Computed values

Crystal, Symmetry, Case, Method, Remark, Surface energy σ [J/m^2]
(100) tetragonal Ga₂In₂BAs₅ surface, #119, 7.9-Å-thick slab, LDA, doubtful: it includes the strain energy of another functional's geometry, 0.66
(001) monoclinic AuPd₈Fe₂ surface, #12, 11.8-Å-thick slab, GGA-PBEsol, -, 2.10
(10-10) hexagonal Zn₂Cu₃Mg surface, #194, 10.8-Å-thick slab, r²SCAN+D4, -, 1.80
(010) orthorhombic Zn₂HgTe₃ surface, #44, 6.6-Å-thick slab, vdW-DF3-opt2, -, 0.39
(101) tetragonal Ir₄Sc₅Mg surface, #123, 12.3-Å-thick slab, GGA-PBEsol, -, 2.17
(100) orthorhombic Ni₃Co₄ surface, #71, 3.6-Å-thick slab, MEAM (force field), -, 2.02
BaY2S3, P-3m1, "(10-10) surface, 13.8 Å film", HSE, doubtful: it includes the strain energy of another functional's geometry, 1.14
(111) fluorite-type Ga₂Au surface, -, 3.5-Å-thick slab, r²SCAN+rVV10, doubtful: it includes the strain energy of another functional's geometry, 0.77
(010) orthorhombic Ag₂BaTe₂ surface, #62, 6.9-Å-thick slab, GGA-PBEsol, -, 0.48
(100) orthorhombic PbTe₂ surface, #58, 9.2-Å-thick slab, MACE-MPA-0 (machine-learned potential), -, 0.25
(001) tetragonal Sn₂In surface, #139, 7.4-Å-thick slab, LDA+SOC, doubtful: it includes the strain energy of another functional's geometry, 0.57
(11-20) trigonal Ir₃Si₂ surface, #164, 7.9-Å-thick slab, PET-OMat-S (machine-learned potential), -, 2.06
(11-20) hexagonal ZnRbP surface, #187, 6.1-Å-thick slab, r²SCAN, -, 0.50
(110) tetragonal AlRh₂Nb surface, #123, 4.1-Å-thick slab, TM, doubtful: it includes the strain energy of another functional's geometry, 2.77
Zr2ZnN, Cmcm, "(100) surface, 4.9 Å film", HSE, doubtful: it includes the strain energy of another functional's geometry, 2.17
Cd2ZnSSe2, Cmc21, "(110) surface, 6.2 Å film", GGA-PBEsol, -, 0.60